{"formula": "thermal atomic layer deposition of ruthenium on Ru(0001) from (2,4-dimethylpentadienyl)(ethylcyclopentadienyl)ruthenium and then H₂O", "case": "doses: 10 Pa for 2 s then 100 Pa for 10 s, with 5 s purges, dmpd: 2,4-dimethylpentadienyl", "xc": "a mean-field microkinetic model on optB88-vdW//rev-vdW-DF2 (worse than guessing on published processes)", "remark": "this model missed its lab check; the model has no sink for the precursor's carbon, so any that stays limits growth; no sign that the precursor is stable", "upper edge of the ALD window within the scanned range of 50 to 400 °C [°C]": 400}
{"formula": "thermal ALD of Mo on Mo(110) from Mo(PhEt)2, then O2, then H2", "case": "doses: 10 Pa for 2 s then 100 Pa for 10 s then 100 Pa for 10 s, with 5 s purges, PhEt: ethylbenzene", "xc": "a mean-field microkinetic model on r2SCAN+rVV10//rev-vdW-DF2 (worse than guessing on published processes)", "remark": "this model missed its lab check; the model has no sink for the precursor's carbon, so any that stays limits growth; no sign that the precursor is stable; saturation is unsure, as dense layers rebuild the surface", "upper edge of the ALD window within the scanned range of 50 to 400 °C [°C]": 400}
{"formula": "Rh growth on Rh(111) by thermal ALD with alternating Rh(cod)(acac) and O₃ exposures", "case": "doses: 10 Pa for 2 s then 100 Pa for 10 s, with 5 s purges, acac: acetylacetonate, cod: 1,5-cyclooctadiene", "xc": "a mean-field microkinetic model on rev-vdW-DF2 (worse than guessing on published processes)", "remark": "this model missed its lab check; depends on steps whose barriers are unknown; the model has no sink for the precursor's carbon, so any that stays limits growth; no sign that the precursor is stable; rests on which adsorbates are assumed to crowd each other; the precursor may go on decomposing, so the real window may end far lower; the film may be impure", "upper edge of the ALD window within the scanned range of 50 to 400 °C [°C]": 400}
{"formula": "thermal ALD of Ir on Ir(111) using sequential pulses of Ir(acac)3, O₂ and CH₃OH", "case": "doses: 10 Pa for 2 s then 100 Pa for 10 s then 100 Pa for 10 s, with 5 s purges, acac: acetylacetonate", "xc": "a mean-field microkinetic model on r2SCAN+rVV10//rev-vdW-DF2 (worse than guessing on published processes)", "remark": "this model missed its lab check; the model has no sink for the precursor's carbon, so any that stays limits growth; no sign that the precursor is stable", "upper edge of the ALD window within the scanned range of 50 to 400 °C [°C]": 325}